Computed values

tetragonal C2Y, S substituting for C, 6.25% S by DFT (PBEsol) → DOS within ~0.4 eV of EF 0.240 states/eV per atom
Ag5Pd2 in C2/m, monoclinic, neutral Pd on the Ag site (site 1 of 3), 28-atom cell, Ag-rich by r2SCAN meta-GGA → E_f 0.1 eV